Crystal; Case; Method; Remark; Result
a free-standing (011) film of 8 cation layers cut from polar orthorhombic (Pca21) ZrO2; polar axis c, with 1 × (3 O replaced by 2 N) on each face per 38 Å² cell; r2SCAN+rVV10; "the same calculation in HSE06 missed its lab check; the k-mesh can miss a band edge"; bulk-referenced IP on the positive side of the polarization 6.37 eV
a free-standing (001) film of 2 cation layers cut from tetragonal (P42/nmc) Hf0.5Zr0.5O2; indexed on a 3.6 × 3.6 × 5.2 Å cell, Hf and Zr in alternate planes, with 2 H2O taken up on each face per 26 Å² cell; one-shot HSE06 on r2SCAN+rVV10 orbitals and geometries; "not checked against measurements; it may have no barrier to the lower form; sensitive to the arrangement of H; only metastable; the k-mesh can miss a band edge"; "IP (surface with the higher vacuum level) 6.46 eV; ionization energy of the surface with the lower vacuum level 5.96 eV; electron affinity of the surface with the higher vacuum level 1.01 eV; electron affinity (EA) on the lower-vacuum-level side 0.51 eV"